Simulation summary

Within AM05, TlInPb2I6 (Amm2) is found to have an enthalpy of mixing ΔH_mix from the Cmcm end members TlPbI3 and InPbI3 of 0.010 meV atom⁻¹.